When Hg$_{2}$ZnS$_{2}$Se (P3m1, No. 156) is calculated with PBE, the lowest optical phonon at the zone centre (negative if imaginary) is 22.86 cm⁻¹.
When Li$_{4}$GeSiS$_{6}$ (Cm, No. 8) is calculated with MACE-MPA-0 (machine-learned potential), the lowest optical phonon at the zone centre (negative if imaginary) is 78.98 cm⁻¹.
We ran PBEsol on TaNbC$_{2}$ (P4/mmm, No. 123) and found that its lowest optical phonon at the zone centre (negative if imaginary) is 183.7 cm⁻¹.
When Hf$_{2}$ZrTiN$_{4}$ (C2/m, No. 12) is calculated with PET-OMat-S (machine-learned potential), the lowest optical phonon at the zone centre (negative if imaginary) is 116.2 cm⁻¹.
We ran SevenNet-l3i5 (machine-learned potential) on PtCoOSe (R3m, No. 160) and found that its lowest optical phonon at the zone centre (negative if imaginary) is 46.18 cm⁻¹.
We ran MACE-MPA-0 (machine-learned potential) on HgZnSSe (R3m, No. 160) and found that its lowest optical phonon at the zone centre (negative if imaginary) is 36.29 cm⁻¹.
We ran r2SCAN on In4AlAs2Sb3 (R3m) and found that its lowest optical phonon at the zone centre (negative if imaginary) is 27.54 cm⁻¹.
We ran SevenNet-0 (machine-learned potential) on MnCo$_{2}$Ni (Pmm2, No. 25) and found that its lowest optical phonon at the zone centre (negative if imaginary) is 116.5 cm⁻¹.
We ran PBEsol on Ga$_{4}$AlAs$_{5}$ (Cm, No. 8) (remark: doubtful: it relaxed to a cell whose proportions differ from the given one's by over 8%) and found that its lowest optical phonon at the zone centre (negative if imaginary) is 42.15 cm⁻¹.
When AgCuAs2Te2 (Pmn21) is calculated with PET-OMat-S (machine-learned potential), the lowest optical phonon at the zone centre (negative if imaginary) is 19.55 cm⁻¹.
When HfNbC2 (P-6m2) is calculated with PBE, the lowest optical phonon at the zone centre (negative if imaginary) is 150.2 cm⁻¹.
We ran rVV10 on WMoO$_{6}$ (Pm, No. 6) and found that its lowest optical phonon at the zone centre (negative if imaginary) is 81.17 cm⁻¹.